First-principles data

Compound & Space group & Theory & Result \\
\hline
trigonal CsErTa6Br18 & P-31c, #163 & r2SCAN+rVV10 & mean Bader atomic volume of cesium 41.6 Å^3; mean Bader atomic volume of erbium 15.5 Å^3; mean Bader atomic volume of tantalum 14.7 Å^3; mean Bader atomic volume of bromine 32.2 Å^3 \\
BaPt2As2 & C2/m & r²SCAN & minimum Pt–As interatomic distance 2.50 Å; minimum Ba–As interatomic distance 3.42 Å \\
monoclinic Au8Al2Sn & C2/m, #12 & r²SCAN & mean interband ε″ (800–2500 nm) 55 \\
tetragonal Sc4MnZn3 & P4/mmm, #123 & r²SCAN & elastic constant C11 114 GPa; elastic constant C12 54.0 GPa; elastic constant C13 61.9 GPa; elastic constant C33 109 GPa; elastic constant C44 66.8 GPa; elastic constant C66 65.4 GPa \\
calcite-type vanadium borate & - & r2SCAN+U & valence band edge splitting ΔEv between spin channels 1.86 eV; opposite-spin conduction band edge above the CBM 1.51 eV \\
tetragonal Ca2Pd3ZnGa4 & P-4m2, #115 & r²SCAN & mean Bader atomic volume of calcium 14.2 Å^3; mean Bader atomic volume of palladium 23.9 Å^3; mean Bader atomic volume of zinc 17.5 Å^3; mean Bader atomic volume of gallium 17.9 Å^3 \\
triclinic NiP2O7 & P-1, #2 & r2SCAN+U & energy separation between the two highest valence bands 0.02 eV \\
TaNi9Sb2 & P4/mmm & r²SCAN & mean Bader charge on tantalum atoms 1.36 e; mean Bader charge on nickel atoms -0.20 e; mean Bader charge on antimony atoms 0.24 e \\
monoclinic Ba2NiIr3O12 & C2/m, #12 & r2SCAN+U & Ba-5d N(EF) per eV per Ba atom 0.087; Ni-3d N(EF) per eV per Ni atom 0.17; Ir-5d N(EF) per eV per Ir atom 1.18; O-2p N(EF) per eV per O atom 0.35 \\
Ca2Co2Ga3 & C2/m & r²SCAN & main component Vzz of the EFG tensor at Ca -3.61 ×10²¹ V/m²; asymmetry parameter of the electric field gradient at Ca 0.55; Ca NQCC (absolute value) 3.56 MHz; highest Ca NQR frequency 0.739 MHz; main component Vzz of the EFG tensor at Co 5.00 ×10²¹ V/m²; asymmetry parameter of the electric field gradient at Co 0.90 \\
BaCa2Ga2 & C2/m & r²SCAN & elastic constant C11 47.2 GPa; elastic constant C12 14.4 GPa; elastic constant C13 15.5 GPa; elastic constant C22 49.6 GPa; elastic constant C23 18.2 GPa; elastic constant C33 47.8 GPa \\
monoclinic LaTm3S6 & P2_1/m, #11 & r²SCAN & m*_DOS (electrons) 0.76 m₀; NC (300 K) 1.7e+19 cm⁻³; energy separation to the next conduction band 0.65 eV; effective hole mass 0.67 m₀; hole density-of-states effective mass 0.84 m₀; 300 K effective density of valence-band states NV 1.9e+19 cm⁻³ \\
orthorhombic La2InSbO7 & Imma, #74 & r²SCAN & m*_DOS (electrons) 0.39 m₀; NC (300 K) 6.1e+18 cm⁻³; energy separation to the next conduction band 1.80 eV; effective hole mass 1.2 m₀; hole density-of-states effective mass 1.4 m₀; 300 K effective density of valence-band states NV 4.3e+19 cm⁻³ \\
hexagonal BaIr3Ga2 & P6/mmm, #191 & r²SCAN & C_abs/V of a small sphere in water (400–700 nm) 24 μm²/μm³; C_abs/V of a small sphere in water (700–1350 nm) 3.8 μm²/μm³ \\
hexagonal CsBaSb & P6_3/mmc, #194 & r2SCAN+rVV10 & hole effective mass in the ab plane 0.33 m₀; hole effective mass along [001] 0.12 m₀ \\
orthorhombic TlAgMgSe2 & Cmme, #67 & r2SCAN+rVV10 & effective mass of holes in the a direction 0.31 m₀; hole effective mass along [001] 0.47 m₀; hole effective mass along the b axis 0.85 m₀ \\
orthorhombic Cs2NiMoSe4 & Fddd, #70 & r2SCAN+rVV10 & m*_DOS (electrons) 3.7 m₀; NC (300 K) 1.8e+20 cm⁻³; energy separation to the next conduction band 0.00 eV; effective hole mass 3.3 m₀; hole density-of-states effective mass 7.3 m₀; 300 K effective density of valence-band states NV 5e+20 cm⁻³ \\
orthorhombic ScCo2B6 & Immm, #71 & r²SCAN & Co NQCC (absolute value) 27.5 MHz; highest Co NQR frequency 5.69 MHz \\
rhombohedral SrCaAu4In2 & R-3m, #166 & r²SCAN & unscreened Drude plasma frequency ħω_p 6.23 eV; smallest eigenvalue of the unscreened plasma frequency tensor 4.31 eV; ħω of the lowest plasmon 10.32 eV; plasmonic quality factor −ε1/ε2 at 633 nm 1.6; percentage of solar radiation absorbed by an opaque slab 28 %; daylight transmittance of a 10 nm film 49 % \\
monoclinic K3Sr2RhO6 & C2/m, #12 & r²SCAN & atomic volume 16 Å3/atom \\
YCuMg14O16 & P4/mmm & r2SCAN shifted to the HSE06 gap & n(E ⊥ c) at 589 nm 1.75; n (E ∥ c, λ = 589 nm) 1.77 \\
KSmSiSe4 & P21 & r2SCAN+rVV10 & minimum Si–Se interatomic distance 2.24 Å; minimum Sm–Se interatomic distance 2.95 Å; minimum K–Se interatomic distance 3.30 Å \\
tetragonal BaTe3 (barium tritelluride) & P-42_1m, #113 & r2SCAN+rVV10 & rate of change of the band gap with pressure -21.0 meV/GPa; calculated volumetric deformation potential of the energy gap 0.61 eV; calculated slope of the minimum direct gap vs. ln(V/V0) -0.37 eV; bulk modulus of elasticity 29.2 GPa \\
NaTeO2Cl & P21/m & r²SCAN & mean Bader atomic volume of sodium 9.0 Å^3; mean Bader atomic volume of tellurium 18.0 Å^3; mean Bader atomic volume of chlorine 33.4 Å^3; mean Bader atomic volume of oxygen 15.7 Å^3 \\
tetragonal SrRhPdGe2 & P4/nmm, #129 & r²SCAN & formation energy per atom -0.8 eV/atom \\
La2PdSn4 & Amm2 & r²SCAN & mean Bader atomic volume of lanthanum 24.4 Å^3; mean Bader atomic volume of palladium 22.7 Å^3; mean Bader atomic volume of tin 30.1 Å^3 \\
orthorhombic LaAg3In2 & Cmmm, #65 & r²SCAN & La-5d N(EF) per eV per La atom 0.82; La-4f N(EF) per eV per La atom 0.11; Ag-4d N(EF) per eV per Ag atom 0.045; In-5s N(EF) per eV per In atom 0.044; In-5p N(EF) per eV per In atom 0.43 \\
monoclinic AgGa3Sn & P2_1/m, #11 & r²SCAN & resistivity–mean free path product along the worst axis 14.5 ×10⁻¹⁶ Ω m² \\
Sn3AsTeS & P21/m & r2SCAN+rVV10 & tin 5s occupation number per atom 1.7; band center ε_5s − EF of occupied Sn states -6.39 eV; tin 5p occupation number per atom 1.9; arsenic 4s occupation number per atom 1.7; band center ε_4s − EF of occupied As states -10.66 eV; arsenic 4p occupation number per atom 3.6 \\
monoclinic Ag2Cr2VS6 & C2/m, #12 & r²SCAN & 300 K effective density of valence-band states NV 1.5e+20 cm⁻³; energy separation to the next valence band of the same spin 0.00 eV; energy distance to the opposite-spin VBM 0.02 eV \\
tetragonal Ni12SiSb3 & P4/mmm, #123 & r²SCAN & shear modulus 75.2 GPa; Young's modulus E 200 GPa; Poisson's ratio ν 0.33; volumetric mass density 9.47 g/cm³; bulk modulus of elasticity 197 GPa; Ranganathan–Ostoja-Starzewski anisotropy index 0.10 \\
tetragonal Ca2CuFeO3Se & P4/nmm, #129 & r²SCAN & copper 3d occupation number per atom 9.8; occupied Cu 3d band centre relative to the VBM -2.14 eV; iron 3d occupation number per atom 5.9; occupied Fe 3d band centre relative to the VBM -5.16 eV; oxygen 2p occupation number per atom 5.3; occupied O 2p band centre relative to the VBM -4.32 eV \\